NdSbTe [P4/nmm], wavelength: 633, thickness: 10 | PBEsol, from the optical spectrum | free-carrier plasma energy: 4.37 eV